Computed values

Formula & Space group & Case & Method & Remark & Result \\
\hline
rhodium metal & #225 & cleavage through a sheet of Cd on Rh sites in the (111) plane, 4.0 Cd atoms/nm² (1 per 4 primitive surface cells), charge-neutral supercell, cleaved between atomic layers 2.19 Å apart & PBEsol on rescaled r2SCAN geometries & not checked against measurements; may be of another magnetic state & change in the work of rigid separation from the pure host value, per cadmium atom -0.87 eV; peak cohesive stress in unrelaxed cleavage, approximated by the stress at r2SCAN's peak-stress opening 33.1 GPa; relative change in cohesive strength vs. the pure crystal (estimated at the r2SCAN peak-stress separation) -12.5 % \\
Cu & Fm-3m & cleavage through a sheet of Cd on Cu sites in the (100) plane, 3.92 Cd per nm² or 1 per 4 primitive cells of the plane, neutral cell, cut between atomic planes 1.79 Å apart & r²SCAN & not checked against measurements & change in the work of rigid separation from the pure host value, per cadmium atom -0.74 eV; peak tensile stress in unrelaxed cleavage 20.4 GPa; relative change in cohesive strength (peak traction) vs. the pure crystal -13.5 % \\